First-principles data

Formula  Space group  Case  Functional  Remark  Surface energy γ [J m-2]
Sr₃Mg₇Ga₄(010) surface  Immm, no. 71  -  r²SCAN  -  0.81
ordered TiGe₁.₅Si₀.₅(130) surface  C222₁, no. 20  -  r²SCAN  -  1.43
Dy4Ni3Ir  Pmm2  (001) surface, no spin  r²SCAN  -  0.97
K5Hg2Te5  C2/m  (311) surface  r2SCAN+rVV10  perhaps lowered by a distortion  0.22
marcasite-type NiSe2  Pnnm  (101) surface, no spin  GGA-PBEsol  -  0.45
MgSnSb₂(112) surface  I-42d, no. 122  -  r2SCAN+rVV10  -  0.60
Ag₂GeSeS₂(010) surface  Cmc2₁, no. 36  -  r2SCAN+rVV10  -  0.37
ScMn2Pd9  P4/mmm  (001) surface  r²SCAN  -  1.63
Rb₃In₂As₂(001) surface  Immm, no. 71  -  r2SCAN+rVV10  -  0.23
tetragonal dimanganese boride(312) surface  -  -  r²SCAN  -  2.61
AgZnGaSe3  Cm  (100) surface  r²SCAN  may be polar  0.48
Ca(BrO3)2·H2O  P21/c  (100) surface  r²SCAN  -  0.24
YCo₂Ge₂(103) surface  I4/mmm, no. 139  -  r²SCAN  -  1.29
ZnV₂O₄(210) surface  Fd-3m, no. 227  -  r²SCAN  -  1.69
Fe2Pd  Fd-3m  (110) surface  r²SCAN  -  2.02
Ba₃Au₂Sn₃(130) surface  Cmcm, no. 63  -  r²SCAN  -  0.50
Sc₂AgTl(110) surface  Fm-3m, no. 225  -  r2SCAN+rVV10  -  1.32
MgNiIn4  P4/mmm  (113) surface, no spin  r2SCAN+rVV10  -  0.78
AgInSnSe₄(102) surface  I-4, no. 82  -  r2SCAN+rVV10  may be polar  0.58
orthorhombic dicobalt phosphide(201) surface  -  -  r²SCAN  -  2.00
SrPtSn₃(100) surface  I4mm, no. 107  -  r²SCAN  -  0.59
La₃Pd₂Sn₃(010) surface  Cmcm, no. 63  -  r²SCAN  -  0.73
ZrPd₈In₇(111) surface  Pm-3m, no. 221  -  r²SCAN  -  1.12
Sc2RuIn  Fm-3m  (111) surface  r²SCAN  -  1.46